Computed values

GeSe₂, substitutional Zr impurity at the Ge site (Zr_Ge) in a sheet, 1 in 12 by MACE-MPA-0 (machine-learned potential) (remark: doubtful) => substitution energy -3.24 eV